1. L12 ZrRh3 (space group Pm-3m): RPBE + Boltzmann transport (remark: the same calculation in r2SCAN missed its lab check) electron-phonon resistivity ρ_e-ph at T = 295 K 13.6 μΩ·cm, electron-phonon resistivity ρ_e-ph at T = 373 K 17.3 μΩ·cm, electron-phonon resistivity ρ_e-ph at T = 673 K 31.0 μΩ·cm
2. L12 PdCu3: r2SCAN + Boltzmann transport (remark: this method missed its lab check) electron-phonon resistivity ρ_e-ph at T = 295 K 2.74 μΩ·cm, electron-phonon resistivity ρ_e-ph at T = 373 K 3.50 μΩ·cm, electron-phonon resistivity ρ_e-ph at T = 673 K 6.18 μΩ·cm
3. rock-salt YS: r2SCAN with spin–orbit coupling + Boltzmann transport (remark: the same calculation in r2SCAN missed its lab check; the mean free path is too short for Boltzmann transport to be reliable) electron-phonon resistivity ρ_e-ph at T = 295 K 23.7 μΩ·cm, electron-phonon resistivity ρ_e-ph at T = 373 K 30.3 μΩ·cm, electron-phonon resistivity ρ_e-ph at T = 673 K 54.6 μΩ·cm
4. L12 Ni3Sn (space group #221): PBEsol + Boltzmann transport with electron-phonon scattering (remark: the same calculation in r2SCAN missed its lab check) electron-phonon resistivity ρ_e-ph at T = 295 K 32.9 μΩ·cm, carrier mean free path of the electrons at 295 K, as the ρλ product over the electron-phonon resistivity 9.58 nm
5. B2 YAu (space group Pm-3m): RPBE + Boltzmann transport with electron-phonon scattering (remark: the same calculation in r2SCAN missed its lab check) electron-phonon resistivity ρ_e-ph at T = 295 K 22.8 μΩ·cm, carrier mean free path of the electrons at 295 K, as the ρλ product over the electron-phonon resistivity 5.60 nm
6. ScRuSi (space group #62): r2SCAN with spin–orbit coupling + Boltzmann transport (remark: the same calculation in r2SCAN missed its lab check; the mean free path is too short for Boltzmann transport to be reliable) phonon-limited electrical resistivity along a at 295 K 140 μΩ·cm, electron-phonon resistivity at 295 K along [010] 46.5 μΩ·cm, phonon-limited electrical resistivity along c at 295 K 74.3 μΩ·cm, orientationally averaged phonon-limited resistivity at 295 K 71.3 μΩ·cm
7. Ru2Si (space group Pnma): r2SCAN with spin–orbit coupling + Boltzmann transport (remark: the same calculation in r2SCAN missed its lab check; the mean free path is too short for Boltzmann transport to be reliable) phonon-limited electrical resistivity along a at 295 K 62.4 μΩ·cm, electron-phonon resistivity at 295 K along [010] 26.7 μΩ·cm, phonon-limited electrical resistivity along c at 295 K 55.3 μΩ·cm, orientationally averaged phonon-limited resistivity at 295 K 41.9 μΩ·cm
8. B2 CaCd (space group Pm-3m): RPBE + Boltzmann transport with electron-phonon scattering (remark: the same calculation in r2SCAN missed its lab check) electron-phonon resistivity ρ_e-ph at T = 295 K 10.5 μΩ·cm, carrier mean free path of the electrons at 295 K, as the ρλ product over the electron-phonon resistivity 10.6 nm
9. C11b Zr2Pd: PBEsol + Boltzmann transport with electron-phonon scattering (remark: the same calculation in r2SCAN missed its lab check) phonon-limited electrical resistivity along a at 295 K 19.4 μΩ·cm, phonon-limited electrical resistivity along c at 295 K 21.2 μΩ·cm, electron-phonon resistivity ρ_e-ph at 295 K (inverse of the orientationally averaged conductivity) 20.0 μΩ·cm, carrier mean free path of the electrons at 295 K, as the ρλ product over the electron-phonon resistivity 6.25 nm
10. AlB2 (space group P6/mmm): PBEsol + Boltzmann transport with electron-phonon scattering (remark: the same calculation in r2SCAN missed its lab check) phonon-limited electrical resistivity along a at 295 K 3.68 μΩ·cm, phonon-limited electrical resistivity along c at 295 K 3.20 μΩ·cm, electron-phonon resistivity ρ_e-ph at 295 K (inverse of the orientationally averaged conductivity) 3.51 μΩ·cm, carrier mean free path of the electrons at 295 K, as the ρλ product over the electron-phonon resistivity 26.5 nm
11. full-Heusler LiRhGa2: PBEsol + Boltzmann transport with electron-phonon scattering (remark: the same calculation in r2SCAN missed its lab check) electron-phonon resistivity ρ_e-ph at T = 295 K 16.1 μΩ·cm, carrier mean free path of the electrons at 295 K, as the ρλ product over the electron-phonon resistivity 4.95 nm
12. beta-brass (CuZn): PBEsol + Boltzmann transport with electron-phonon scattering (remark: the same calculation in r2SCAN missed its lab check) electron-phonon resistivity ρ_e-ph at T = 295 K 4.17 μΩ·cm, carrier mean free path of the electrons at 295 K, as the ρλ product over the electron-phonon resistivity 16.9 nm
13. theta-CuAl2 (space group I4/mcm): r2SCAN + Boltzmann transport with electron-phonon scattering (remark: this method missed its lab check) phonon-limited electrical resistivity along a at 295 K 5.51 μΩ·cm, phonon-limited electrical resistivity along c at 295 K 5.27 μΩ·cm, electron-phonon resistivity ρ_e-ph at 295 K (inverse of the orientationally averaged conductivity) 5.43 μΩ·cm, carrier mean free path of the electrons at 295 K, as the ρλ product over the electron-phonon resistivity 14.5 nm
14. TiAl3-type TaPd3: r2SCAN with spin–orbit coupling + Boltzmann transport (remark: the same calculation in r2SCAN missed its lab check) phonon-limited electrical resistivity along a at 295 K 9.25 μΩ·cm, phonon-limited electrical resistivity along c at 295 K 13.4 μΩ·cm, orientationally averaged phonon-limited resistivity at 295 K 10.3 μΩ·cm
15. Zr4Al3 (space group #191): r2SCAN + Boltzmann transport with electron-phonon scattering (remark: this method missed its lab check) phonon-limited electrical resistivity along a at 295 K 29.8 μΩ·cm, phonon-limited electrical resistivity along c at 295 K 14.8 μΩ·cm, electron-phonon resistivity ρ_e-ph at 295 K (inverse of the orientationally averaged conductivity) 22.2 μΩ·cm, carrier mean free path of the electrons at 295 K, as the ρλ product over the electron-phonon resistivity 7.61 nm
16. Al8Mo3 (space group #12): r2SCAN + Boltzmann transport (remark: this method missed its lab check; it has a gap in HSE06, so may be no metal) electron–phonon-limited resistivity ρ_xx(295 K) along a 180 μΩ·cm, phonon-limited resistivity at 295 K, yy component, along b 364 μΩ·cm, phonon-limited resistivity at 295 K, zz component 175 μΩ·cm, electron–phonon-limited resistivity ρ_xz(295 K) -41.8 μΩ·cm, orientationally averaged phonon-limited resistivity at 295 K 204 μΩ·cm
17. L21 Cu2TiAl: PBEsol + Boltzmann transport (remark: the same calculation in r2SCAN missed its lab check) electron-phonon resistivity ρ_e-ph at T = 295 K 16.3 μΩ·cm, electron-phonon resistivity ρ_e-ph at T = 373 K 20.8 μΩ·cm, electron-phonon resistivity ρ_e-ph at T = 673 K 38.3 μΩ·cm
18. RhTe (space group P63/mmc): r2SCAN with spin–orbit coupling + Boltzmann transport (remark: the same calculation in r2SCAN missed its lab check) phonon-limited electrical resistivity along a at 295 K 29.4 μΩ·cm, phonon-limited electrical resistivity along c at 295 K 24.9 μΩ·cm, orientationally averaged phonon-limited resistivity at 295 K 27.8 μΩ·cm
19. body-centered cubic Ta: PBEsol + Boltzmann transport with electron-phonon scattering electron-phonon resistivity ρ_e-ph at T = 295 K 12.1 μΩ·cm, carrier mean free path of the electrons at 295 K, as the ρλ product over the electron-phonon resistivity 3.39 nm
20. AuCu3-type YIn3: RPBE + Boltzmann transport (remark: the same calculation in r2SCAN missed its lab check) electron-phonon resistivity ρ_e-ph at T = 295 K 15.2 μΩ·cm, electron-phonon resistivity ρ_e-ph at T = 373 K 19.1 μΩ·cm, electron-phonon resistivity ρ_e-ph at T = 673 K 33.5 μΩ·cm
21. Li2AgAl (space group F-43m): r2SCAN + Boltzmann transport with electron-phonon scattering (remark: this method missed its lab check) electron-phonon resistivity ρ_e-ph at T = 295 K 6.62 μΩ·cm, carrier mean free path of the electrons at 295 K, as the ρλ product over the electron-phonon resistivity 13.4 nm
22. LaPd2Si2 (space group #139): r2SCAN with spin–orbit coupling + Boltzmann transport (remark: the same calculation in r2SCAN missed its lab check) phonon-limited electrical resistivity along a at 295 K 25.7 μΩ·cm, phonon-limited electrical resistivity along c at 295 K 10.8 μΩ·cm, orientationally averaged phonon-limited resistivity at 295 K 17.6 μΩ·cm
23. LiGa (space group Fd-3m): r2SCAN + Boltzmann transport with electron-phonon scattering (remark: this method missed its lab check) electron-phonon resistivity ρ_e-ph at T = 295 K 37.7 μΩ·cm, carrier mean free path of the electrons at 295 K, as the ρλ product over the electron-phonon resistivity 20.8 nm
24. fcc Ca: r2SCAN + Boltzmann transport electron-phonon resistivity ρ_e-ph at T = 295 K 6.03 μΩ·cm, electron-phonon resistivity ρ_e-ph at T = 373 K 7.61 μΩ·cm, electron-phonon resistivity ρ_e-ph at T = 673 K 13.3 μΩ·cm
25. B2 CuBe: r2SCAN + Boltzmann transport (remark: this method missed its lab check) electron-phonon resistivity ρ_e-ph at T = 295 K 3.84 μΩ·cm, electron-phonon resistivity ρ_e-ph at T = 373 K 5.17 μΩ·cm, electron-phonon resistivity ρ_e-ph at T = 673 K 10.1 μΩ·cm
26. L12 ScIr3 (space group Pm-3m): PBEsol + Boltzmann transport with electron-phonon scattering (remark: the same calculation in r2SCAN missed its lab check) electron-phonon resistivity ρ_e-ph at T = 295 K 18.5 μΩ·cm, carrier mean free path of the electrons at 295 K, as the ρλ product over the electron-phonon resistivity 3.25 nm
27. HfVSi (space group #129): r2SCAN + Boltzmann transport with electron-phonon scattering (remark: this method missed its lab check) phonon-limited electrical resistivity along a at 295 K 12.2 μΩ·cm, phonon-limited electrical resistivity along c at 295 K 27.9 μΩ·cm, electron-phonon resistivity ρ_e-ph at 295 K (inverse of the orientationally averaged conductivity) 15.1 μΩ·cm, carrier mean free path of the electrons at 295 K, as the ρλ product over the electron-phonon resistivity 11.0 nm
28. cubic Laves phase HfNi2: r2SCAN + Boltzmann transport with electron-phonon scattering (remark: this method missed its lab check) electron-phonon resistivity ρ_e-ph at T = 295 K 57.1 μΩ·cm, carrier mean free path of the electrons at 295 K, as the ρλ product over the electron-phonon resistivity 2.73 nm
29. PdAl2 (space group #225): r2SCAN + Boltzmann transport (remark: this method missed its lab check) electron-phonon resistivity ρ_e-ph at T = 295 K 6.27 μΩ·cm, electron-phonon resistivity ρ_e-ph at T = 373 K 8.14 μΩ·cm, electron-phonon resistivity ρ_e-ph at T = 673 K 15.1 μΩ·cm
30. Mg2Ni3P (space group R-3m): PBEsol + Boltzmann transport (remark: the same calculation in r2SCAN missed its lab check) phonon-limited electrical resistivity along a at 295 K 24.7 μΩ·cm, phonon-limited electrical resistivity along c at 295 K 8.80 μΩ·cm, orientationally averaged phonon-limited resistivity at 295 K 15.4 μΩ·cm
31. tetragonal YC2: PBEsol + Boltzmann transport with electron-phonon scattering (remark: the same calculation in r2SCAN missed its lab check) phonon-limited electrical resistivity along a at 295 K 15.3 μΩ·cm, phonon-limited electrical resistivity along c at 295 K 9.07 μΩ·cm, electron-phonon resistivity ρ_e-ph at 295 K (inverse of the orientationally averaged conductivity) 12.5 μΩ·cm, carrier mean free path of the electrons at 295 K, as the ρλ product over the electron-phonon resistivity 8.04 nm
32. rock-salt YBi (space group #225): PBEsol + Boltzmann transport with electron-phonon scattering (remark: the same calculation in r2SCAN missed its lab check; without dispersion, so weakly bound layers or chains may lie too far apart) electron-phonon resistivity ρ_e-ph at T = 295 K 20.1 μΩ·cm, carrier mean free path of the electrons at 295 K, as the ρλ product over the electron-phonon resistivity 25.7 nm